Q: What does r2SCAN meta-GGA give for the (10-1) surface of ordered ZnSiSb0.5As1.5 in C2, No. 5?
A: The surface energy σ is 0.75 J m-2.

Task: estimate the HSE06 hybrid DFT result for Cu2InGaO4 in P-3m1.
Answer: calculated energy gap 1.88 eV

Q: What does the bands' velocities (r2SCAN, with PBEsol's spin-orbit correction) give for intermetallic Li5Tl2 in R-3m, No. 166?
A: The Drude plasma frequency from r2SCAN, SOC-corrected where applicable is 5.21 eV.

Task: estimate the r2SCAN meta-GGA result for intermetallic TaW2 in I4/mmm, No. 139.
Answer: formation enthalpy -0.12 eV/atom

Task: estimate the r2SCAN+U result for Dy2NiPtO6 in P21/c (temperature: 300).
Answer: four-phonon contribution to the total scattering rate of heat-carrying phonons at room temperature (BTE, r2SCAN+U) 14.0 % and thermal-conductivity-weighted median phonon mean free path Λ50 at room temperature (Boltzmann transport, r2SCAN with Hubbard U) 40.6 nm

Task: estimate the r2SCAN meta-GGA result for Mg8ZnN6 (magnesium zinc nitride) in P63/mcm, No. 193.
Answer: κ_lat along the a axis at room temperature from the phonon Boltzmann equation in r2SCAN 5.91 W/m-K, phonon thermal conductivity along b at room temperature from r²SCAN Boltzmann transport calculations 5.91 W/m-K, lattice thermal conductivity along [001] at room temperature obtained by solving the BTE with r2SCAN force constants 8.42 W/m-K, r2SCAN BTE mean free path Λ50 at 50% thermal conductivity accumulation at room temperature 39.8 nm, Tr(κL)/3 of the isotopically pure material at room temperature (BTE, r2SCAN functional) 6.91 W/m-K and four-phonon scattering fraction for heat-carrying modes at room temperature from the Boltzmann transport equation with r2SCAN 4.1 %

Task: estimate the perturbation theory (r2SCAN) result for orthorhombic SiAs2 in Pbam.
Answer: electronic contribution to the dielectric constant as entered in AMSET 10.4

Q: What does r2SCAN meta-GGA give for the (1-22) surface of V5C2 (vanadium carbide) in P-1, No. 2?
A: The vacuum work function is 3.43 eV.

Task: estimate the r2SCAN meta-GGA result for the (001) surface of Cu2MgSiTe4 in I-42m, No. 121.
Answer: IP 4.85 eV

Q: What does Boltzmann equation in PET-MAD, on a structure that the potential relaxed and DFT didn't give for Ca2Ti3O8 (calcium titanium oxide) in C2/m, No. 12 (temperature: 300, grain: 20)?
A: The average κL at room temperature (MLIP, BTE) is 3.42 W/m-K, the largest principal value of the lattice thermal conductivity tensor at room temperature (machine learning interatomic potential, phonon BTE) is 3.88 W/m-K, the phonon thermal conductivity κph in the direction where it is lowest, from the Boltzmann equation with an ML potential at room temperature is 2.75 W/m-K, the anisotropy factor κ_lat(max)/κ_lat(min) at room temperature from the BTE with MLIP force constants is 1.41, the mean phonon thermal conductivity κph at room temperature for isotopically pure material (Boltzmann transport, machine-learned force field) is 3.43 W/m-K and the average phonon broadening relative to mode frequency at room temperature from the BTE with a machine-learning force field is 6.17 %.

Q: What does r2SCAN meta-GGA give for Ca3Ni6RuB2 in Cm?
A: The G-modulus is 53 GPa and the elastic modulus is 139 GPa.

Q: What does r2SCAN+rVV10 give for Ag2SbTe3 in Immm, No. 71?
A: The compression modulus is 62 GPa.

Q: What does HSE06 hybrid DFT give for NaInSe2 (sodium indium selenide) in I-42d, No. 122?
A: The calculated Eg^dir is 2.34 eV.

Q: What does strained cells' stresses (r2SCAN+rVV10) give for Zn2GeTe4 in I-42m, No. 121?
A: The AMSET input longitudinal modulus is 61 GPa.

Task: estimate the r2SCAN+rVV10 result for trigonal Te in P3121, No. 152.
Answer: fraction of the positive contribution to thermal expansion canceled by modes with negative Grüneisen parameters at room temperature (r2SCAN) 10 %, maximum directional CTE α_max (r2SCAN, 300 K) 30.8 10⁻⁶/K, lowest principal thermal expansivity at room temperature from r²SCAN -1.3 10⁻⁶/K and minimum axial CTE at room temperature (r2SCAN+vdW) -1.3 10⁻⁶/K

Task: estimate the a fit to the RPA's screening (on r2SCAN's bands) result for zincblende BePo.
Answer: inverse screening length μ 1.17 Å⁻¹